Calculated properties

Within DFT (LDA), Nb3Fe3Ni3In2Ga (space group Imm2) is found to have a density of states within about 0.4 eV of the Fermi level of 0.898 states/eV per atom, a spin polarisation near the Fermi level of -6.98 % and a largest spin moment on one atom of 1.086 μB.